Q: What does HSE06+D3(BJ) give for neutral Caᵢ in calcium cadmium iodide (Ca₂CdI₆) [No. 162] (calculated in a cell of 27 atoms) (remark: doubtful)?
A: The calculated maximum gap around the Fermi energy is 2.660 eV, the net spin magnetic moment per cell is 2 μ_B and the highest spin moment of any atom is 0.299 μ_B.